First-principles data

* TiPtIr2Si4 (Pm): DFT (PBEsol) average distance from the Ir site to its 6 nearest neighbors 2.470 angstrom